With HISS + one-dimensional multiphonon theory with HSE06 coupling, we obtain for C incorporated on the N sublattice (CN) in β-Si3N4 (on the N site with 3 Si neighbours at a mean 1.73 Å, net spin 1 μB at charge 0 and 0 μB at charge -1, in a metastable form at charge -1) (remark: other routes probably dominate; such values missed their lab check badly, and real capture can be far faster) a direct multiphonon capture cross-section at 300 K (hole capture at charge -1) of 6.5e-21 cm².
With HSE06 + one-dimensional multiphonon theory, we obtain for Br incorporated on the O sublattice (BrO) in baddeleyite-type HfO2 (on the O site with 3 Hf neighbours at a mean 2.08 Å, net spin 0 μB at charge +3 and 1 μB at charge +2) (remark: it has rearranged away from the named sites; a lower electronic state was found; one charge is never the lowest (negative U); the host also self-traps holes; the repulsion is overstated; such values missed their lab check badly, and real capture can be far faster) a direct multiphonon capture cross-section at 300 K (hole capture at charge +2) of 1.8e-21 cm², a direct multiphonon capture cross-section at 150 K (hole capture at charge +2) of 1.3e-24 cm², a direct multiphonon capture cross-section at 450 K (hole capture at charge +2) of 4.3e-20 cm², a direct multiphonon capture coefficient at 300 K (hole capture at charge +2) of 1.2e-14 cm³/s and an activation energy of the capture cross-section near 300 K (hole capture at charge +2) of 0.23 eV.
Calculations on a vacancy on the O sublattice (VO) in alpha-Al2O3 (net spin 0 μB at charge +2 and 1 μB at charge +1) with HSE06 + one-dimensional multiphonon theory (remark: other routes probably dominate; such values missed their lab check badly, and real capture can be far faster) yield a direct multiphonon capture cross-section at 300 K (electron capture at charge +2) of 7.2e-24 cm², a direct multiphonon capture cross-section at 150 K (electron capture at charge +2) of 2.4e-24 cm², a direct multiphonon capture cross-section at 450 K (electron capture at charge +2) of 6.6e-23 cm², a direct multiphonon capture coefficient at 300 K (electron capture at charge +2) of 1.4e-16 cm³/s and an activation energy of the capture cross-section near 300 K (electron capture at charge +2) of 0.10 eV.
With HSE06 + one-dimensional multiphonon theory, we obtain for P on Si's site next to interstitial H in 4H-SiC (P63mc) (on the hexagonal site of Si, net spin 1 μB at charge +1 and 0 μB at charge 0, in a metastable form at charge 0) (remark: one charge is never the lowest (negative U); from an extrapolated curve; other routes probably dominate; such values missed their lab check badly, and real capture can be far faster) a direct multiphonon capture cross-section at 300 K (electron capture at charge +1) of 3e-20 cm², a direct multiphonon capture cross-section at 150 K (electron capture at charge +1) of 2.1e-20 cm², a direct multiphonon capture cross-section at 450 K (electron capture at charge +1) of 7.7e-20 cm², a direct multiphonon capture coefficient at 300 K (electron capture at charge +1) of 6e-13 cm³/s and an activation energy of the capture cross-section near 300 K (electron capture at charge +1) of 0.04 eV.
Calculations on Pt incorporated on the Hf sublattice (PtHf) in ordered Hf0.5Zr0.5O2 (Pc) (net spin 1 μB at charge +1 and 0 μB at charge 0) with r2SCAN + one-dimensional multiphonon theory with HSE06 coupling (remark: the host also self-traps holes; from an extrapolated curve; such values missed their lab check badly, and real capture can be far faster) yield a direct multiphonon capture cross-section at 300 K (hole capture at charge 0) of 3.4e-15 cm².
With DD-r2SCAN + one-dimensional multiphonon theory with HSE06 coupling, we obtain for As on N's site next to interstitial H in wurtzite GaN (P63mc) (net spin 1 μB at charge 0 and 0 μB at charge -1, in a metastable form at charge 0) (remark: one charge is never the lowest (negative U); such values missed their lab check badly, and real capture can be far faster) a direct multiphonon capture cross-section at 300 K (electron capture at charge 0) of 6.9e-16 cm².
Calculations on a vacancy–Al defect pair (VO–AlZn) in ZnGaInO4 (P2/m) (with its cations ordered, on the O site with 2 Ga + 2 Zn neighbours at a mean 2.03 Å, net spin 1 μB at charge +2 and 0 μB at charge +1, in a metastable form at charge +2) with HISS + one-dimensional multiphonon theory with HSE06 coupling (remark: one charge is never the lowest (negative U); the pair isn't bound at some charges; near or past the s-wave limit, so it only shows fast capture; such values missed their lab check badly, and real capture can be far faster) yield a direct multiphonon capture cross-section at 300 K (electron capture at charge +2) of 1.4e-12 cm².
Calculations on a Zn–C defect pair (ZnSi–CSi) in diamond cubic Si (net spin 1 μB at charge -1 and 0 μB at charge -2) with r2SCAN + one-dimensional multiphonon theory with HSE06 coupling (remark: such values missed their lab check badly, and real capture can be far faster) yield a direct multiphonon capture cross-section at 300 K (electron capture at charge -1) of 2.1e-18 cm².
Calculations on C incorporated on the O sublattice (CO) in monoclinic Ga2O3 (on the O site with 3 Ga neighbours at a mean 1.91 Å, net spin 1 μB at charge +3 and 0 μB at charge +2, in a metastable form at charge +3) with HSE06 + one-dimensional multiphonon theory (remark: it has rearranged away from the named sites; one charge is never the lowest (negative U); the host also self-traps holes; the repulsion is overstated; such values missed their lab check badly, and real capture can be far faster) yield a direct multiphonon capture cross-section at 300 K (hole capture at charge +2) of 1.7e-24 cm², a direct multiphonon capture cross-section at 450 K (hole capture at charge +2) of 2.8e-23 cm² and a direct multiphonon capture coefficient at 300 K (hole capture at charge +2) of 1e-17 cm³/s.
Calculations on interstitial H (H_{i}) in C (Fd-3m) (net spin 1 μB at charge 0 and 0 μB at charge -1) with DD-r2SCAN + one-dimensional multiphonon theory with HSE06 coupling (remark: other routes probably dominate; such values missed their lab check badly, and real capture can be far faster) yield a direct multiphonon capture cross-section at 300 K (electron capture at charge 0) of 1.2e-22 cm².
Calculations on Ir on In's site in zinc-blende InP (F-43m) (net spin 2 μB at charge 0 and 3 μB at charge -1) with HISS + one-dimensional multiphonon theory with HSE06 coupling (remark: the spin is unsure; such values missed their lab check badly, and real capture can be far faster) yield a direct multiphonon capture cross-section at 300 K (electron capture at charge 0) of 1.7e-19 cm².
With HSE06 + one-dimensional multiphonon theory, we obtain for a vacancy of Si next to interstitial F in zinc-blende SiGe (F-43m) (an ordered alloy, net spin 1 μB at charge 0 and 2 μB at charge -1) (remark: the same atoms are lower as another defect; the spin is unsure; from an extrapolated curve; other routes probably dominate; such values missed their lab check badly, and real capture can be far faster) a direct multiphonon capture cross-section at 300 K (electron capture at charge 0) of 1.1e-17 cm², a direct multiphonon capture cross-section at 150 K (electron capture at charge 0) of 1.3e-19 cm², a direct multiphonon capture cross-section at 450 K (electron capture at charge 0) of 6.9e-17 cm², a direct multiphonon capture coefficient at 300 K (electron capture at charge 0) of 2.2e-10 cm³/s, an activation energy of the capture cross-section near 300 K (electron capture at charge 0) of 0.14 eV and a direct multiphonon capture cross-section at 300 K (hole capture at charge -1) of 1.7e-20 cm².
Calculations on interstitial K (K_{i}) in alpha-quartz SiO2 (net spin 1 μB at charge 0 and 0 μB at charge -1, in a metastable form at charge 0) with HSE06 + one-dimensional multiphonon theory (remark: one charge is never the lowest (negative U); from an extrapolated curve; other routes probably dominate; such values missed their lab check badly, and real capture can be far faster) yield a direct multiphonon capture cross-section at 300 K (hole capture at charge -1) of 3.3e-24 cm², a direct multiphonon capture cross-section at 450 K (hole capture at charge -1) of 3.8e-23 cm², a direct multiphonon capture coefficient at 300 K (hole capture at charge -1) of 1.9e-17 cm³/s and an activation energy of the capture cross-section near 300 K (hole capture at charge -1) of 0.13 eV.
With r2SCAN + one-dimensional multiphonon theory with HSE06 coupling, we obtain for a H–vacancy defect pair (H_{i}–V_{O}) in B4 ZnO (net spin 0 μB at charge +3 and 1 μB at charge +2, in a metastable form at charge +3) (remark: one charge is never the lowest (negative U); the pair isn't bound at some charges; one vibration describes it poorly; from an extrapolated curve; near or past the s-wave limit, so it only shows fast capture; such values missed their lab check badly, and real capture can be far faster) a direct multiphonon capture cross-section at 300 K (electron capture at charge +3) of 2.4e-11 cm².
Calculations on Mo incorporated on the In sublattice (MoIn) in bixbyite In2O3 (on the In site with 6 O neighbours at a mean 2.19 Å, net spin 1 μB at charge +2 and 2 μB at charge +1, in a metastable form at charge +2) with r2SCAN + one-dimensional multiphonon theory with HSE06 coupling (remark: from an extrapolated curve; other routes probably dominate; such values missed their lab check badly, and real capture can be far faster) yield a direct multiphonon capture cross-section at 300 K (electron capture at charge +2) of 3.6e-17 cm².
With HSE06 + one-dimensional multiphonon theory, we obtain for a vacancy on the Si sublattice (VSi) in HfSiO4 (I41/amd) (net spin 4 μB at charge +2 and 3 μB at charge +1, in a metastable form at charge +1) (remark: the same atoms are lower as another defect; depends on where the coupling is taken; such values missed their lab check badly, and real capture can be far faster) a direct multiphonon capture cross-section at 300 K (hole capture at charge +1) of 8.3e-23 cm², a direct multiphonon capture cross-section at 150 K (hole capture at charge +1) of 2.6e-24 cm², a direct multiphonon capture cross-section at 450 K (hole capture at charge +1) of 4.6e-22 cm², a direct multiphonon capture coefficient at 300 K (hole capture at charge +1) of 5.1e-16 cm³/s and an activation energy of the capture cross-section near 300 K (hole capture at charge +1) of 0.12 eV.